Compound	Space group	Case	Method	Result
Ni2La3Li3Ge	P-62m, no. 189	(10-10) surface, without spin polarization	DFT-r2SCAN	E_vac − EF 2.40 eV
WCu3KS4	P21, no. 4	-	DFT-r2SCAN	mass per unit volume 4.27 g/cc